Simulation summary

We ran DFT (r2SCAN) on a nanosheet of SnAt2 (parallel-stacked bilayer, At on top of At) and found that its E_vac − E_CBM is 3.75 eV.